Calculated properties

crystal, symmetry, method, E_f [eV atom⁻¹]
triclinic Ir6Ni2Ru3, P-1, DFT-r2SCAN, 0.02
rhombohedral CdCe3Rb3S8, R-3m, r²SCAN+rVV10, -1.77
triclinic Br6CsHTc, P-1, r²SCAN+rVV10, -0.86
monoclinic Cd2Cs2PbSe4, C2/m, r²SCAN+rVV10, -1.01